{"formula": "underdense amorphous InGaZnO4 of density 5.24 g/cm³", "case": "Zn atom (bonded to 4 O; 3.73 Å from the defect) at interstitial H (charge -1; as a hydroxyl; nearest metals Ga at 2.4 Å, Zn at 2.8 Å, In at 2.9 Å, Ga at 3.0 Å and Ga at 3.2 Å)", "xc": "r²SCAN", "remark": "not checked against measurements; a learned potential made the glass; it may ionize in a larger cell; metals trap two of the electrons, and in HSE06 such forms are almost never as stable as charge +1; includes a lasting rearrangement of the glass; without the cell's charged background, about 0.2 eV higher per unit of positive charge; with the core hole its sign may differ", "Zn 1s binding energy shift in the initial-state approximation, relative to the Zn mean in the pristine film [eV]": -0.49, "Zn 1s BE shift (initial state only, same atom, defective minus pristine) [eV]": -0.04}